First-principles data

At the GAM level, monoclinic Ga₄N₃Sb [Pm, monoclinic] shows a formation energy of 0.10 eV per atom.
At the HSE06 level, rhombohedral lanthanum vanadium nickel oxide La₂VNiO₆ [R-3, rhombohedral] (remark: not the ground state) shows a formation energy of -2.95 eV per atom.
At the PBEsol+SOC level, TaTiN [P31m] (remark: doubtful: it includes the strain energy of another functional's geometry) shows a formation energy of -1.28 eV per atom.
At the rSCAN level, Pt5ZnAl2 [Cmmm] (remark: doubtful: it includes the strain energy of another functional's geometry) shows a formation energy of -0.84 eV per atom.
At the HSE06+D3(BJ) level, Hf2Zr2S5Te3 [Pm] shows a formation energy of -1.53 eV per atom.
According to PET-OMAD-S (machine-learned potential), orthorhombic Pb₃S₂Se [Cmcm, orthorhombic] has a formation energy of -0.54 eV per atom.
According to r2SCAN+rVV10, rhombohedral WTiS₂Se₂ [R3m, rhombohedral] has a formation energy of -1.03 eV per atom.
According to RPA@r2SCAN, Heusler TiCu₂Al (remark: doubtful: it includes the strain energy of another functional's geometry) has a formation energy of -0.31 eV per atom.
According to PBEsol+D3(BJ), orthorhombic Cd₃HgS₃Te [Pmm2, orthorhombic] (remark: doubtful: it includes the strain energy of another functional's geometry) has a formation energy of -0.44 eV per atom.
At the r²SCAN level, rhombohedral lanthanum scandium aluminum oxide La₂ScAlO₆ [R-3, rhombohedral] shows a formation energy of -3.71 eV per atom.
At the PET-OMat-S+D3(BJ) (machine-learned potential) level, tetragonal AgBS₂ [I-42d, tetragonal] shows a formation energy of -0.35 eV per atom.
At the r2SCAN-L level, orthorhombic yttrium silver germanide Y₂AgGe [Amm2, orthorhombic] (remark: doubtful: it includes the strain energy of another functional's geometry) shows a formation energy of -0.61 eV per atom.
According to r²SCAN, monoclinic Ba₄Cd₂Sb₃P [Cm, monoclinic] has a formation energy of -1.05 eV per atom.
According to SevenNet-0 (machine-learned potential), tetragonal praseodymium rhodium silicide PrRhSi [P4/nmm, tetragonal] has a formation energy of -0.94 eV per atom.
According to HSE06, LaAuAs [P3m1] (remark: doubtful: it includes the strain energy of another functional's geometry) has a formation energy of -1.11 eV per atom.
At the GGA-PBEsol level, orthorhombic Rb₂P₃N₃ [Fmmm, orthorhombic] shows a formation energy of 0.11 eV per atom.
According to MACE-MPA-0 (machine-learned potential), tetragonal CuAlO₂ (copper aluminum dioxide) [I-42d, tetragonal] has a formation energy of -2.02 eV per atom.
At the LAK level, monoclinic Pb₄P₂IBr [P2/m, monoclinic] shows a formation energy of -0.51 eV per atom.
According to rev-vdW-DF2, orthorhombic intermetallic Au₃Cu₂ [Immm, orthorhombic] (remark: doubtful: it includes the strain energy of another functional's geometry) has a formation energy of -0.04 eV per atom.
According to optB88-vdW, SrRh2SiAs [I4mm] has a formation energy of -0.86 eV per atom.
At the r²SCAN level, tetragonal barium strontium titanium oxide BaSr₃Ti₄O₁₂ [P4/mmm, tetragonal] shows a formation energy of -3.44 eV per atom.
At the mBEEF level, NaCaBi [F-43m] shows a formation energy of -0.71 eV per atom.
According to r²SCAN, tetragonal intermetallic Mo₂IrRu₅Al₄ [I4/mmm, tetragonal] has a formation energy of -0.59 eV per atom.
According to r²SCAN, tetragonal Ta₂Ti₂GeSi [P4mm, tetragonal] has a formation energy of -0.54 eV per atom.
According to GGA-PBEsol, tetragonal intermetallic IrCuZnGa [I-4m2, tetragonal] has a formation energy of -0.24 eV per atom.
At the GGA-PBEsol level, orthorhombic calcium magnesium selenide CaMgSe₂ [Cmcm, orthorhombic] shows a formation energy of -1.57 eV per atom.
According to LDA, trigonal Pb₂GeSSe₅ [P3m1, trigonal] has a formation energy of -0.11 eV per atom.
According to SevenNet-0+D3(BJ) (machine-learned potential), rhombohedral MgIn₂GeO₆ [R3, rhombohedral] has a formation energy of -1.94 eV per atom.
According to GGA-PBEsol, tetragonal intermetallic TiRhAl₆ [P4/mmm, tetragonal] has a formation energy of -0.43 eV per atom.
At the r2SCAN+D4 level, monoclinic sodium lithium cadmium oxide NaLiCdO₂ [C2/m, monoclinic] (remark: doubtful: it includes the strain energy of another functional's geometry) shows a formation energy of -1.52 eV per atom.
At the r²SCAN level, tetragonal strontium magnesium chromium oxide Sr₂MgCrO₆ [I4/m, tetragonal] shows a formation energy of -2.61 eV per atom.
According to r²SCAN, cubic intermetallic MgYPdAu [F-43m, cubic] has a formation energy of -0.81 eV per atom.